DFT results

Task: estimate the r2SCAN's bands fitted to HSE06's (with spin-orbit coupling) result for Cd2Zn2TeSe3 in C2.
Answer: band gap of the bands used, in HSE06 with spin-orbit coupling 1.63 eV